Computed values

Si3Ge2Sn (space group No. 44)
functional: PBE
energy of formation: 0.08 eV/atom

Mo2S2SeTe (space group P3m1), N substituting for Se (site 1 of 2), 1 in 6
functional: PBE+rVV10L
remark: doubtful: it includes the strain energy of another functional's geometry
substitution energy: 1.19 eV

Cu3Ni3Sb2 (space group No. 115)
functional: PBEsol
density of states within about 0.4 eV of the Fermi level: 0.534 states/eV per atom

Cs2SBr3I3 (space group No. 160)
functional: LDA
volume: 34.4 Å³/atom

Zn2Mg5O7 (space group No. 12)
functional: MACE-MPA-0 (machine-learned potential)
volume: 9.8 Å³/atom

Ni3S2, (10-11) film, about 12 Å thick
functional: r²SCAN+rVV10
work function: 4.73 eV

TaSiC2 (space group No. 156), substitutional N on the C site (site 4 of 6), 1 in 18
functional: PET-OMAD-S (machine-learned potential)
substitution energy: -1.36 eV

gamma-gallium monoselenide (space group No. 160), two-dimensional structure, 1 layer
functional: GLLB-SC
hole mass (harmonic mean over directions): 3.033 m_e

ZnFe5O8 (space group No. 216)
functional: RPBE
remark: not the ground state
density of states within about 0.4 eV of the Fermi level: 0.710 states/eV per atom
spin polarisation near the Fermi level: -97.10 %
largest spin moment on one atom: 3.365 μB

niobium(IV) selenide, neutral Nb vacancy in a sheet, 36-atom cell, Se-rich
functional: PET-OMat-S (machine-learned potential)
defect formation energy: 1.08 eV

Cd4Mg2Se3Te3 (space group No. 156), substitutional Ga on the Cd site (site 2 of 4), 1 in 12
functional: PBE
remark: doubtful: it includes the strain energy of another functional's geometry
substitution energy: 0.86 eV

PtNi4 (space group C2/m)
functional: PBE
density of states within about 0.4 eV of the Fermi level: 1.506 states/eV per atom
spin polarisation near the Fermi level: -66.08 %
largest spin moment on one atom: 0.753 μB